DFT results

## H-transfer step from adsorbed CH$_3$C(C)C(CH$_3$)CO to the Ru(10$\bar{1}$5) surface, CH$_3$C(C)C(CH$_3$)CO* → CH$_2$C(C)C(CH$_3$)CO* + H*
optB88-vdW//rev-vdW-DF2 results
remark: the same calculation in rev-vdW-DF2 missed its lab check
activation energy (E$_a$) relative to the adsorbed reactant state: 0.21 eV

## surface reaction CHCHCC_ads → C$_2$H$_2$_ads + C2_ads over Mo(110)
r2SCAN+rVV10//rev-vdW-DF2 results
remark: the same calculation in rev-vdW-DF2 missed its lab check
activation energy (E$_a$) relative to the adsorbed reactant state: 0.23 eV